Simulation summary

Formula	Case	Functional	Remark	pre-reaction complex (PRC) formation energy from the free gas molecule and the empty glass host [eV]
borosilicate glass with four B to 15 Si (modelled as Si30B8O72)	reaction B-O + H2 → B-H + H-O of one molecule with one B-O bond, at one 1.36 Å bond picked as typical, with the attacked B bonded to 3 O, and the leaving O to 1 B and 1 Si at an angle of 149° to the bond	r2SCAN on r2SCAN+rVV10 geometries	not checked against measurements; the glass is a bond-switching model	0.00
amorphous Zn2SiO4	reaction Si-O + NH3 → Si-NH2 + H-O of one molecule with one Si-O bond, at one 1.6 Å bond picked for a low transition state, with the attacked Si bonded to 4 O, and the leaving O to 1 Si and 1 Zn at an angle of 109° to the bond	rev-vdW-DF2 on r2SCAN+rVV10 geometries	not checked against measurements; a learned potential made the glass; other bonds change too; the search is unsure in glasses with a metal; includes a lasting rearrangement of the glass	-0.60
amorphous SiCN:H with a hydrogen content of 21 at.% (simulation cell Si46N32C26H28)	reaction Si-C + H2 → Si-H + H-C of one molecule with one Si-C bond, at one 1.9 Å bond picked as typical, with the attacked Si bonded to 3 N and 1 C, and the leaving C to 1 H and 3 Si at angles of 87°, 123° and 136° to the bond	PBE0-D3(BJ) on r2SCAN+rVV10 geometries	not checked against measurements; the glass is a bond-switching model; this glass's gap and easiest reactions may be those of defects	0.06
InGaZnO4 (amorphous)	reaction In-O + H2 → In-H + H-O of one molecule with one In-O bond, at one 2.2 Å bond picked for a low transition state, with the attacked In bonded to 5 O, and the leaving O to 2 Zn and 2 In at angles of 103°, 104° and 105° to the bond	r2SCAN on r2SCAN+rVV10 geometries	not checked against measurements; a learned potential made the glass; other bonds change too; the search is unsure in glasses with a metal; includes a lasting rearrangement of the glass	1.06